* Fr2Na3Br5 [C2/m]: r2SCAN meta-GGA mean electronic relative permittivity 2.652, long-wavelength refractive index (mean over directions) 1.628
* NbRb₃SeTe₃ [R3m, no. 160], +2.4% biaxial strain parallel to (0001): DFT (PBEsol) (remark: doubtful) mean electronic relative permittivity 4.980, long-wavelength refractive index (mean over directions) 2.232
* HfPRh [F4̄3m, no. 216]: r2SCAN meta-GGA (remark: doubtful) mean electronic relative permittivity 14.60, long-wavelength refractive index (mean over directions) 3.821
* O₆P₂Ra [P3̄1m, no. 162]: DFT-LDA mean electronic relative permittivity 3.306, long-wavelength refractive index (mean over directions) 1.818, birefringence (extraordinary less ordinary index) 0.019
* Li2Mg2SbBi [P4mm]: DFT (PBEsol) (remark: doubtful) mean electronic relative permittivity 12.93, long-wavelength refractive index (mean over directions) 3.596
* Bi₂NbO₈Ta [C2, no. 5]: DFT (PBEsol) mean electronic relative permittivity 6.671, long-wavelength refractive index (mean over directions) 2.583
* Al2SeS [P2/m]: BLYP+D3(BJ) mean electronic relative permittivity 6.070, long-wavelength refractive index (mean over directions) 2.464
* AgOS₃VZn [P1, no. 1]: r2SCAN meta-GGA (remark: doubtful: this method may have relaxed the cell to another structure than the given one) mean electronic relative permittivity 7.220
* CaAs2N4 [Cc]: r2SCAN meta-GGA mean electronic relative permittivity 4.710, long-wavelength refractive index (mean over directions) 2.170
* HfS₆TiZr [P3m1, no. 156]: r2SCAN+D3(BJ) (remark: doubtful) mean electronic relative permittivity 9.961, long-wavelength refractive index (mean over directions) 3.156
* CaK₂O₄Pb [P2/m, no. 10]: DFT (PBEsol) (remark: doubtful) mean electronic relative permittivity 4.203, long-wavelength refractive index (mean over directions) 2.050
* CdHg₂MgTe₄ [Pm, no. 6]: r2SCAN+D3(BJ)-ATM (remark: doubtful) mean electronic relative permittivity 8.560, long-wavelength refractive index (mean over directions) 2.926